DFT results

r2SCAN gives Ta₃V₈Sn [P3m1, no. 156] a mean imaginary part of the interband dielectric function from 800 to 2500 nm of 54.
r2SCAN predicts that CaAu₈ [I4/mmm, no. 139] has a mean imaginary part of the interband dielectric function from 800 to 2500 nm of 45.
r2SCAN gives Ta₂RhC [R3̄m, no. 166] a mean imaginary part of the interband dielectric function from 800 to 2500 nm of 45.
r2SCAN gives MgAg8Au2 [C2/m] a mean imaginary part of the interband dielectric function from 800 to 2500 nm of 27.
r2SCAN predicts that Ba₂Au₃SnGe₄ [P4̄m2, no. 115] has a mean imaginary part of the interband dielectric function from 800 to 2500 nm of 39.
r2SCAN predicts that ZrNi₂Sn₂ [P4/nmm, no. 129] has a mean imaginary part of the interband dielectric function from 800 to 2500 nm of 31.
r2SCAN predicts that Sr₂RuGaN [P4/mmm, no. 123] has a mean imaginary part of the interband dielectric function from 800 to 2500 nm of 35.
r2SCAN+rVV10 predicts that BaLa₄Sb₅ [Immm, no. 71] has a mean imaginary part of the interband dielectric function from 800 to 2500 nm of 9.3.
r2SCAN gives TiIr₄Ga₃ [Pmma, no. 51] a mean imaginary part of the interband dielectric function from 800 to 2500 nm of 31.
r2SCAN predicts that LaTaSn [P4/nmm, no. 129] has a mean imaginary part of the interband dielectric function from 800 to 2500 nm of 17.
r2SCAN+rVV10 gives Y₂PdTe [Cmcm, no. 63] a mean imaginary part of the interband dielectric function from 800 to 2500 nm of 18.
r2SCAN predicts that La₂Au₃ZnGe₄ [P4̄m2, no. 115] has a mean imaginary part of the interband dielectric function from 800 to 2500 nm of 34.
r2SCAN+rVV10 gives Ag₂AuGeTe₄ [I4̄2m, no. 121] a mean imaginary part of the interband dielectric function from 800 to 2500 nm of 10.
r2SCAN+rVV10 gives BiIn4SnSe8 [R3m] a mean imaginary part of the interband dielectric function from 800 to 2500 nm of 3.9.
r2SCAN predicts that CuAu₅ [P4/mmm, no. 123] has a mean imaginary part of the interband dielectric function from 800 to 2500 nm of 3.2.
r2SCAN predicts that RhGaGe2 [Cmcm] has a mean imaginary part of the interband dielectric function from 800 to 2500 nm of 29.
r2SCAN predicts that Ti5Re4Ga [P4/mmm] has a mean imaginary part of the interband dielectric function from 800 to 2500 nm of 33.
r2SCAN predicts that ScNiSi₂ [Cmcm, no. 63] has a mean imaginary part of the interband dielectric function from 800 to 2500 nm of 23.
r2SCAN gives CaCu₂Al₃ [P6/mmm, no. 191] a mean imaginary part of the interband dielectric function from 800 to 2500 nm of 24.
r2SCAN gives TaFe₂Pt [I4̄m2, no. 119] a mean imaginary part of the interband dielectric function from 800 to 2500 nm of 26.
r2SCAN+rVV10 predicts that PaOTe [P4/nmm, no. 129] has a mean imaginary part of the interband dielectric function from 800 to 2500 nm of 8.6.
r2SCAN predicts that Sc₄Ir₃Al₁₆ [P4/mmm, no. 123] has a mean imaginary part of the interband dielectric function from 800 to 2500 nm of 32.
r2SCAN gives Cu₅Au₅Zn₂ [C2/m, no. 12] a mean imaginary part of the interband dielectric function from 800 to 2500 nm of 31.
r2SCAN gives Ag5AuSn2 [Pbam] a mean imaginary part of the interband dielectric function from 800 to 2500 nm of 33.